Computed values

r2SCAN+rVV10 predicts that orthorhombic PdRb<sub>2</sub>BrCl<sub>3</sub> in No. 38 has an average net Bader charge per Rb atom of 0.86 e, an average net Bader charge per Pd atom of 0.59 e, an average net Bader charge per Br atom of -0.51 e and an average net Bader charge per Cl atom of -0.60 e.

r²SCAN predicts that hexagonal Y<sub>3</sub>PtIn<sub>3</sub>Ge<sub>2</sub> (yttrium platinum indium germanide) in No. 189 has an average net Bader charge per Y atom of 1.61 e, an average net Bader charge per Pt atom of -1.72 e, an average net Bader charge per In atom of 0.00 e and an average net Bader charge per Ge atom of -1.56 e.

r²SCAN predicts that orthorhombic Sc-Zr-Zn compound Sc<sub>2</sub>ZrZn<sub>2</sub> in No. 63 has an average net Bader charge per Sc atom of 1.22 e, an average net Bader charge per Zr atom of 0.42 e and an average net Bader charge per Zn atom of -1.43 e.

r²SCAN predicts that monoclinic LiBa<sub>4</sub>Mo<sub>2</sub>N<sub>7</sub> (lithium barium molybdenum nitride) in No. 13 has an average net Bader charge per Li atom of 0.88 e, an average net Bader charge per Ba atom of 1.45 e, an average net Bader charge per Mo atom of 2.09 e and an average net Bader charge per N atom of -1.55 e.

r²SCAN predicts that tetragonal Nb-Co-Au-Zn compound NbCoAuZn in No. 99 has an average net Bader charge per Nb atom of 0.94 e, an average net Bader charge per Co atom of -0.46 e, an average net Bader charge per Au atom of -0.74 e and an average net Bader charge per Zn atom of 0.26 e.

r2SCAN+rVV10 gives orthorhombic Rb<sub>2</sub>AuSb (rubidium gold antimonide) in No. 63 an average net Bader charge per Rb atom of 0.74 e, an average net Bader charge per Au atom of -0.71 e and an average net Bader charge per Sb atom of -0.77 e.

r²SCAN gives tetragonal YRh<sub>2</sub>B<sub>2</sub> (yttrium rhodium boride) in No. 139 an average net Bader charge per Y atom of 1.83 e, an average net Bader charge per Rh atom of -0.61 e and an average net Bader charge per B atom of -0.31 e.

r²SCAN predicts that tetragonal La-Mg-In compound La<sub>15</sub>Mg<sub>4</sub>In in No. 123 has an average net Bader charge per La atom of 0.26 e, an average net Bader charge per Mg atom of -0.57 e and an average net Bader charge per In atom of -1.67 e.

r²SCAN predicts that NiPt in P1 has an average net Bader charge per Ni atom of 0.35 e and an average net Bader charge per Pt atom of -0.35 e.

r2SCAN+rVV10 gives monoclinic C<sub>22</sub>H<sub>13</sub>F in No. 4 an average net Bader charge per C atom of 0.00 e, an average net Bader charge per H atom of 0.06 e and an average net Bader charge per F atom of -0.70 e.

r2SCAN+rVV10 gives tetragonal PbAcInCl<sub>6</sub> (lead actinium indium chloride) in No. 102 an average net Bader charge per Pb atom of 1.37 e, an average net Bader charge per In atom of 0.83 e, an average net Bader charge per Ac atom of 2.27 e and an average net Bader charge per Cl atom of -0.74 e.

r²SCAN gives monoclinic Mn<sub>2</sub>ScLaSi<sub>2</sub>C in No. 8 an average net Bader charge per La atom of 1.47 e, an average net Bader charge per Sc atom of 1.64 e, an average net Bader charge per Mn atom of 0.40 e, an average net Bader charge per Si atom of -1.10 e and an average net Bader charge per C atom of -1.72 e.

r2SCAN+rVV10 gives triclinic C<sub>10</sub>H<sub>17</sub>N<sub>3</sub>O<sub>6</sub> in No. 2 an average net Bader charge per C atom of 0.24 e, an average net Bader charge per H atom of 0.15 e, an average net Bader charge per O atom of -0.76 e and an average net Bader charge per N atom of -0.14 e.

r²SCAN predicts that BaAl4O7 in C2/c has an average net Bader charge per Ba atom of 1.65 e, an average net Bader charge per Al atom of 2.57 e and an average net Bader charge per O atom of -1.70 e.

r²SCAN predicts that monoclinic Cu-Ag compound CuAg<sub>5</sub> in No. 12 has an average net Bader charge per Cu atom of 0.11 e and an average net Bader charge per Ag atom of -0.02 e.

r²SCAN predicts that Co3PrP2 in Pmmn has an average net Bader charge per Pr atom of 1.51 e, an average net Bader charge per Co atom of 0.05 e and an average net Bader charge per P atom of -0.83 e.

r²SCAN predicts that rhombohedral Zr-Fe compound Zr<sub>6</sub>Fe<sub>7</sub> in No. 166 has an average net Bader charge per Zr atom of 0.86 e and an average net Bader charge per Fe atom of -0.74 e.

r²SCAN gives La5Ru2Pt in I4/mcm an average net Bader charge per La atom of 1.05 e, an average net Bader charge per Ru atom of -1.61 e and an average net Bader charge per Pt atom of -2.05 e.

r2SCAN+rVV10 predicts that monoclinic Y<sub>4</sub>PTe<sub>2</sub>S in No. 10 has an average net Bader charge per Y atom of 1.70 e, an average net Bader charge per P atom of -2.19 e, an average net Bader charge per Te atom of -1.43 e and an average net Bader charge per S atom of -1.76 e.

r²SCAN predicts that orthorhombic Zn<sub>2</sub>Pt<sub>2</sub>RhMgY<sub>3</sub> in No. 38 has an average net Bader charge per Y atom of 1.71 e, an average net Bader charge per Mg atom of 1.45 e, an average net Bader charge per Rh atom of -1.86 e, an average net Bader charge per Pt atom of -2.18 e and an average net Bader charge per Zn atom of -0.18 e.

r2SCAN+rVV10 gives triclinic C<sub>34</sub>H<sub>30</sub>O<sub>8</sub> in No. 2 an average net Bader charge per C atom of 0.23 e, an average net Bader charge per H atom of 0.06 e and an average net Bader charge per O atom of -1.19 e.

r²SCAN gives tetragonal Sr-Ni-Sn compound Sr<sub>2</sub>NiSn<sub>8</sub> in No. 123 an average net Bader charge per Sr atom of 1.28 e, an average net Bader charge per Ni atom of -0.34 e and an average net Bader charge per Sn atom of -0.28 e.

r²SCAN gives orthorhombic Ca-Ag-Ga compound CaAg<sub>2</sub>Ga<sub>6</sub> in No. 71 an average net Bader charge per Ca atom of 1.42 e, an average net Bader charge per Ag atom of -0.13 e and an average net Bader charge per Ga atom of -0.19 e.

r²SCAN gives tetragonal GaAg<sub>2</sub>BO<sub>4</sub> in No. 82 an average net Bader charge per Ag atom of 0.62 e, an average net Bader charge per Ga atom of 1.94 e, an average net Bader charge per B atom of 2.43 e and an average net Bader charge per O atom of -1.40 e.

r²SCAN predicts that orthorhombic Mn<sub>3</sub>Ni<sub>4</sub>Ge<sub>4</sub> (manganese nickel germanide) in No. 71 has an average net Bader charge per Mn atom of 0.84 e, an average net Bader charge per Ni atom of -0.27 e and an average net Bader charge per Ge atom of -0.36 e.

r2SCAN+rVV10 gives tetragonal AgK<sub>5</sub>O<sub>2</sub>Se in No. 123 an average net Bader charge per K atom of 0.79 e, an average net Bader charge per Ag atom of 0.17 e, an average net Bader charge per O atom of -1.29 e and an average net Bader charge per Se atom of -1.53 e.

r²SCAN gives IrPt3 in P4/nmm an average net Bader charge per Ir atom of 0.10 e and an average net Bader charge per Pt atom of -0.03 e.

r²SCAN predicts that tetragonal Ni-Rh compound Ni<sub>4</sub>Rh<sub>5</sub> in No. 139 has an average net Bader charge per Ni atom of 0.18 e and an average net Bader charge per Rh atom of -0.15 e.

r²SCAN predicts that hexagonal Zr<sub>6</sub>CoGe<sub>2</sub> (zirconium cobalt germanide) in No. 189 has an average net Bader charge per Zr atom of 0.99 e, an average net Bader charge per Co atom of -2.15 e and an average net Bader charge per Ge atom of -1.90 e.

r²SCAN predicts that Ag2FeGeS4 in I-42m has an average net Bader charge per Ag atom of 0.45 e, an average net Bader charge per Fe atom of 1.08 e, an average net Bader charge per Ge atom of 1.38 e and an average net Bader charge per S atom of -0.84 e.

r²SCAN gives orthorhombic ordered BaGa<sub>0.25</sub>Al<sub>0.75</sub> in No. 25 an average net Bader charge per Ba atom of 1.07 e, an average net Bader charge per Ga atom of -1.69 e and an average net Bader charge per Al atom of -0.87 e.

r²SCAN gives tetragonal Ca-La-In compound CaLaIn<sub>2</sub> in No. 123 an average net Bader charge per Ca atom of 1.32 e, an average net Bader charge per La atom of 1.22 e and an average net Bader charge per In atom of -1.27 e.